a-InGaZnO4 at a low density of 5.53 g/cm³, Ga atom (neighbours O at 1.80, 1.89 and 1.90 Å; H at 1.58 Å; nearest metal In at 3.05 Å; 1.58 Å from the defect) at an O vacancy holding one H (charge +1; as H on metal; the missing O was bonded to 1 In, 2 Ga and 1 Zn; nearest metals Ga at 1.7 Å, In at 2.5 Å, Ga at 2.6 Å, Zn at 2.7 Å and Ga at 3.4 Å) by r2SCAN meta-GGA (remark: such values missed their lab check; a learned potential made the glass) -> C_Q(⁷¹Ga) -25.6 MHz, η_Q 0.30
amorphous indium gallium zinc oxide with an atomic ratio of In:Ga:Zn = 1:4:1, Ga atom (bonded to 4 O; 3.20 Å from the defect) at an O vacancy (charge 0; the missing O was bonded to 3 Ga; nearest metals Ga at 1.6 Å, Ga at 1.7 Å, Ga at 2.4 Å, Ga at 2.8 Å and Ga at 3.2 Å) by r2SCAN meta-GGA (remark: such values missed their lab check; a learned potential made the glass; the sign means little, as η is near 1) -> C_Q(⁷¹Ga) 19.8 MHz, η_Q 0.94
amorphous In-Ga-Zn oxide (In:Ga:Zn = 1:2:1), Ga atom (bonded to 4 O; 3.88 Å from the defect) at an O vacancy holding two H (charge 0; as two H on metals; the missing O was bonded to 3 In; nearest metals In at 2.1 Å, In at 2.1 Å, In at 2.1 Å, Ga at 3.2 Å and Zn at 3.7 Å) by LAK on r2SCAN geometries (remark: such values missed their lab check; a learned potential made the glass) -> C_Q(⁷¹Ga) 15.6 MHz
amorphous gallium-zinc oxide (5:1 Ga:Zn), Ga atom (bonded to 5 O at 1.84 to 2.11 Å), pristine, quenched model 1 by r2SCAN with semicore states (remark: such values missed their lab check; a learned potential made the glass) -> C_Q(⁷¹Ga) 14.3 MHz
amorphous In-Ga-Zn oxide (In:Ga:Zn = 2:1:1), Ga atom (bonded to 4 O; 3.85 Å from the defect) at an O vacancy holding one H (charge -1; as H on metal; the missing O was bonded to 1 In, 1 Ga and 1 Zn; nearest metals In at 2.2 Å, In at 2.6 Å, Ga at 3.3 Å, Zn at 3.6 Å and Ga at 3.8 Å) by HSE06 on r2SCAN geometries (remark: such values missed their lab check; a learned potential made the glass; it may ionize in a larger cell; metals trap two of the electrons, and in HSE06 such forms are almost never as stable as charge +1; includes a lasting rearrangement of the glass) -> C_Q(⁷¹Ga) 10.5 MHz
amorphous gallium-zinc oxide (1:5 Ga:Zn), Ga atom (bonded to 4 O; 3.81 Å from the defect) at an O vacancy (charge +2; the missing O was bonded to 1 Ga and 3 Zn; nearest metals Zn at 2.1 Å, Zn at 2.2 Å, Zn at 2.3 Å, Ga at 2.4 Å and Zn at 3.5 Å) by r2SCAN meta-GGA (remark: such values missed their lab check; a learned potential made the glass; includes a lasting rearrangement of the glass) -> C_Q(⁷¹Ga) 16.4 MHz, η_Q 0.32
amorphous Ga2O3, Ga atom (bonded to 5 O; 3.49 Å from the defect) at interstitial H (charge -1; as H on metal; nearest metals Ga at 1.5 Å, Ga at 2.7 Å, Ga at 2.9 Å, Ga at 3.1 Å and Ga at 3.4 Å) by r2SCAN meta-GGA (remark: such values missed their lab check; a learned potential made the glass; usually not the lowest form at this charge) -> C_Q(⁷¹Ga) 14.9 MHz, η_Q 0.26
amorphous indium gallium zinc oxide with an atomic ratio of In:Ga:Zn = 2:1:3, Ga atom (bonded to 5 O; to 4 O without the defect; 3.46 Å from the defect) at interstitial H (charge -1; as a hydroxyl; nearest metals Zn at 2.4 Å, Zn at 2.5 Å, In at 2.6 Å, In at 2.6 Å and In at 2.7 Å) by r2SCAN meta-GGA (remark: such values missed their lab check; a learned potential made the glass; metals trap two of the electrons, and in HSE06 such forms are almost never as stable as charge +1; includes a lasting rearrangement of the glass) -> C_Q(⁷¹Ga) 12.5 MHz, η_Q 0.11
amorphous gallium-zinc oxide (1:1 Ga:Zn), Ga atom (bonded to 4 O at 1.83 to 1.88 Å), pristine, quenched model 2 by r2SCAN with semicore states (remark: such values missed their lab check; a learned potential made the glass) -> C_Q(⁷¹Ga) 15.6 MHz
amorphous indium-gallium oxide (1:5 In:Ga), Ga atom (bonded to 4 O; to 5 O without the defect; 2.36 Å from the defect) at an O vacancy holding one H (charge +1; as H on metal; the missing O was bonded to 1 In and 3 Ga; nearest metals Ga at 2.0 Å, In at 2.3 Å, Ga at 2.4 Å, Ga at 2.9 Å and In at 3.6 Å) by LAK on r2SCAN geometries (remark: such values missed their lab check; a learned potential made the glass) -> C_Q(⁷¹Ga) 22.5 MHz
amorphous In-Ga oxide (In:Ga = 3:1), Ga atom (bonded to 5 O; 2.67 Å from the defect) at an O vacancy holding one H (charge +1; as H on metal; the missing O was bonded to 1 In and 2 Ga; nearest metals Ga at 2.1 Å, In at 2.3 Å, Ga at 2.7 Å, Ga at 3.3 Å and In at 3.5 Å) by LAK on r2SCAN geometries (remark: such values missed their lab check; a learned potential made the glass) -> C_Q(⁷¹Ga) 34.1 MHz
amorphous In-Ga-Zn oxide (In:Ga:Zn = 2:3:1), Ga atom (bonded to 6 O; 3.78 Å from the defect) at an O vacancy holding one H (charge +1; as H on metal; the missing O was bonded to 2 In and 1 Ga; nearest metals Ga at 1.7 Å, In at 2.1 Å, In at 3.3 Å, In at 3.5 Å and Ga at 3.6 Å) by HSE06 on r2SCAN geometries (remark: such values missed their lab check; a learned potential made the glass) -> C_Q(⁷¹Ga) 5.2 MHz
amorphous indium gallium zinc oxide with an atomic ratio of In:Ga:Zn = 1:3:2, Ga atom (bonded to 4 O; 3.27 Å from the defect) at interstitial H (charge -1; as H on metal; nearest metals Ga at 1.5 Å, Zn at 2.6 Å, Ga at 3.0 Å, Ga at 3.0 Å and Ga at 3.1 Å) by HSE06 on r2SCAN geometries (remark: such values missed their lab check; a learned potential made the glass; usually not the lowest form at this charge) -> C_Q(⁷¹Ga) -15.4 MHz